According to r²SCAN+SOC, BaPbP2O7 (Pnma) has a valence spin splitting of 0.00 meV, a valence spin splitting coefficient α of 0.00 eV Å, a conduction spin splitting of 0.00 meV and a conduction spin splitting coefficient α of 0.00 eV Å.

At the r²SCAN+SOC level, Rb2SnI3Br (Immm) shows a valence spin splitting of 0.00 meV, a valence spin splitting coefficient α of 0.00 eV Å, a conduction spin splitting of 0.00 meV and a conduction spin splitting coefficient α of 0.00 eV Å.

At the r²SCAN+SOC level, Sr2MgZrS5 (Cmc2_1) shows a valence spin splitting of 0.00 meV, a valence spin splitting coefficient α of 0.06 eV Å and a conduction spin splitting of 0.00 meV.

According to r²SCAN+SOC, SrTiSiO5 (C2/c) has a valence spin splitting of 0.00 meV, a valence spin splitting coefficient α of 0.00 eV Å, a conduction spin splitting of 0.00 meV and a conduction spin splitting coefficient α of 0.00 eV Å.

According to r²SCAN+SOC, LiBa2CuP2 (P-6m2) has a valence spin splitting of 0.00 meV and a conduction spin splitting of 0.00 meV.

According to r²SCAN+SOC, TiSbO3Cl (C2/m) has a valence spin splitting of 0.00 meV, a valence spin splitting coefficient α of 0.00 eV Å, a conduction spin splitting of 0.00 meV and a conduction spin splitting coefficient α of 0.00 eV Å.

According to r²SCAN+SOC, Cs2ZnPo2 (Ibam) has a valence spin splitting of 0.00 meV, a valence spin splitting coefficient α of 0.00 eV Å, a conduction spin splitting of 0.00 meV and a conduction spin splitting coefficient α of 0.00 eV Å.

At the r²SCAN+SOC level, FrYS2 (R-3m) shows a valence spin splitting of 0.00 meV, a valence spin splitting coefficient α of 0.00 eV Å, a conduction spin splitting of 0.00 meV and a conduction spin splitting coefficient α of 0.00 eV Å.

According to r²SCAN+SOC, NaYSiS4 (P21) has a valence spin splitting of 2 meV and a conduction spin splitting of 0.00 meV.

According to r²SCAN+SOC, Ca2VO4Cl (Pbcm) has a valence spin splitting of 0.00 meV, a valence spin splitting coefficient α of 0.00 eV Å, a conduction spin splitting of 0.00 meV and a conduction spin splitting coefficient α of 0.00 eV Å.

At the r²SCAN+SOC level, KLuBeF6 (P2_1/m) shows a valence spin splitting of 0.00 meV, a valence spin splitting coefficient α of 0.00 eV Å, a conduction spin splitting of 0.00 meV and a conduction spin splitting coefficient α of 0.00 eV Å.

According to r²SCAN+SOC, C14H12CdN8S2 (C2/c) has a valence spin splitting of 0.00 meV, a valence spin splitting coefficient α of 0.00 eV Å, a conduction spin splitting of 0.00 meV and a conduction spin splitting coefficient α of 0.00 eV Å.

At the r²SCAN+SOC level, Cs2PdH2 (I4/mmm) shows a valence spin splitting of 0.00 meV, a valence spin splitting coefficient α of 0.00 eV Å, a conduction spin splitting of 0.00 meV and a conduction spin splitting coefficient α of 0.00 eV Å.

At the r²SCAN+SOC level, CsMgAlF6 (Imma) shows a valence spin splitting of 0.00 meV, a valence spin splitting coefficient α of 0.00 eV Å, a conduction spin splitting of 0.00 meV and a conduction spin splitting coefficient α of 0.00 eV Å.

At the r²SCAN+SOC level, BiTeI (P3m1) shows a valence spin splitting of 210 meV, a conduction spin splitting of 290 meV and a conduction spin splitting coefficient α of 3.1 eV Å.

According to r²SCAN+SOC, C11H6Li2N6O (Ima2) has a valence spin splitting of 0.00 meV and a conduction spin splitting of 0.00 meV.

According to r²SCAN+SOC, K2TiSnO4 (Pmmn) has a valence spin splitting of 0.00 meV, a valence spin splitting coefficient α of 0.00 eV Å, a conduction spin splitting of 0.00 meV and a conduction spin splitting coefficient α of 0.00 eV Å.

According to r²SCAN+SOC, C13H12O2S2 (P-1) has a valence spin splitting of 0.00 meV, a valence spin splitting coefficient α of 0.00 eV Å, a conduction spin splitting of 0.00 meV and a conduction spin splitting coefficient α of 0.00 eV Å.

At the r²SCAN+SOC level, K4TlBr5 (I4/m) shows a valence spin splitting of 0.00 meV, a valence spin splitting coefficient α of 0.00 eV Å, a conduction spin splitting of 0.00 meV and a conduction spin splitting coefficient α of 0.00 eV Å.

At the r²SCAN+SOC level, Ba4CuNb3O12 (Im-3m) shows a valence spin splitting of 0.00 meV, a valence spin splitting coefficient α of 0.00 eV Å, a conduction split off energy of 0.098 eV, a conduction spin splitting of 0.00 meV and a conduction spin splitting coefficient α of 0.00 eV Å.

At the r²SCAN+SOC level, Ca4Sb3 (Pbam) shows a valence spin splitting of 0.00 meV, a valence spin splitting coefficient α of 0.00 eV Å, a conduction spin splitting of 0.00 meV and a conduction spin splitting coefficient α of 0.00 eV Å.

At the r²SCAN+SOC level, C14H7ClN4O5 (P-1) shows a valence spin splitting of 0.00 meV, a valence spin splitting coefficient α of 0.00 eV Å, a conduction spin splitting of 0.00 meV and a conduction spin splitting coefficient α of 0.00 eV Å.

At the r²SCAN+SOC level, KAlSiO4 (P31c) shows a valence spin splitting of 0.00 meV and a conduction spin splitting of 0.00 meV.

At the r²SCAN+SOC level, trizinc divanadate (C2/c) shows a valence spin splitting of 0.00 meV, a valence spin splitting coefficient α of 0.00 eV Å, a conduction spin splitting of 0.00 meV and a conduction spin splitting coefficient α of 0.00 eV Å.

According to r²SCAN+SOC, C7H6BrN3O (P-1) has a valence spin splitting of 0.00 meV, a valence spin splitting coefficient α of 0.00 eV Å, a conduction spin splitting of 0.00 meV and a conduction spin splitting coefficient α of 0.00 eV Å.

According to r²SCAN+SOC, BiZnO3 (R3) has a valence spin splitting of 2 meV, a conduction spin splitting of 0.00 meV and a conduction spin splitting coefficient α of 0.07 eV Å.

According to r²SCAN+SOC, CdInBr3 (Pnma) has a valence spin splitting of 0.00 meV, a valence spin splitting coefficient α of 0.00 eV Å, a conduction spin splitting of 0.00 meV and a conduction spin splitting coefficient α of 0.00 eV Å.

At the r²SCAN+SOC level, CsLaSiS4 (P2_1/m) shows a valence spin splitting of 0.00 meV, a valence spin splitting coefficient α of 0.00 eV Å, a conduction spin splitting of 0.00 meV and a conduction spin splitting coefficient α of 0.00 eV Å.

At the r²SCAN+SOC level, Cs2SrSnO4 (I-4) shows a valence spin splitting of 0.00 meV and a conduction spin splitting of 0.00 meV.

According to r²SCAN+SOC, Na3Sr3Sb2P (P-62m) has a valence spin splitting of 0.00 meV and a conduction spin splitting of 0.00 meV.

According to r²SCAN+SOC, CuInHfS3 (P2_1/m) has a valence spin splitting of 0.00 meV, a valence spin splitting coefficient α of 0.00 eV Å, a conduction spin splitting of 0.00 meV and a conduction spin splitting coefficient α of 0.00 eV Å.

According to r²SCAN+SOC, Tl3Zn2Cl2F5 (I4/mmm) has a valence spin splitting of 0.00 meV, a valence spin splitting coefficient α of 0.00 eV Å, a conduction spin splitting of 0.00 meV and a conduction spin splitting coefficient α of 0.00 eV Å.